SnGa2Te (I-42d, tetragonal) / HSE / computed energy band gap 0.58 eV
ReCrBaO6 (P312, trigonal) / r²SCAN / computed energy band gap 0.96 eV